Calculated properties

Mo thermal ALD on Mo(110) with a CpMoH(CO)3–O₃ pulse sequence (doses: 10 Pa for 2 s then 100 Pa for 10 s, with 5 s purges) was studied in a mean-field microkinetic model on optB88-vdW//rev-vdW-DF2 (worse than guessing on published processes) (remark: this model missed its lab check; the model has no sink for the precursor's carbon, so any that stays limits growth; no sign that the precursor is stable; saturation is unsure, as dense layers rebuild the surface), where its ALD process window, max. temperature (50–400 °C scanned) equals 400 °C.
the Ir(CH₂CHCH₂)₃/H₂O₂ thermal ALD process for Ir on Ir(111) (doses: 10 Pa for 2 s then 100 Pa for 10 s, with 5 s purges) was studied in a mean-field microkinetic model on rev-vdW-DF2 (worse than guessing on published processes) (remark: this model missed its lab check; the precursor already loosens a ligand as it lands; the model has no sink for the precursor's carbon, so any that stays limits growth; no sign that the precursor is stable; rests on which adsorbates are assumed to crowd each other; the precursor may go on decomposing, so the real window may end far lower; the film may be impure; near this end, the outcome rests on a by-product's vapour pressure, which is very unsure), where its ALD process window, max. temperature (50–400 °C scanned) equals 350 °C.
thermal atomic layer deposition of Rh on Rh(111) using Rh(CH₂CHCH₂)₃, NH₃ and H₂, pulsed in that order (doses: 10 Pa for 2 s then 100 Pa for 10 s then 100 Pa for 10 s, with 5 s purges) was studied in a mean-field microkinetic model on rev-vdW-DF2 (worse than guessing on published processes) (remark: this model missed its lab check; the model has no sink for the precursor's carbon, so any that stays limits growth; no sign that the precursor is stable; the precursor may go on decomposing, so the real window may end far lower; the film may be impure; the window has gaps), where its ALD process window, max. temperature (50–400 °C scanned) equals 400 °C.
thermally driven ALD of ruthenium on the (0001) face of Ru by successive exposures to Cp2Ru, O₂ and CH₃OH (doses: 10 Pa for 2 s then 100 Pa for 10 s then 100 Pa for 10 s, with 5 s purges) was studied in a mean-field microkinetic model on r2SCAN+rVV10//rev-vdW-DF2 (worse than guessing on published processes) (remark: this model missed its lab check; the model has no sink for the precursor's carbon, so any that stays limits growth; no sign that the precursor is stable), where its ALD process window, max. temperature (50–400 °C scanned) equals 400 °C.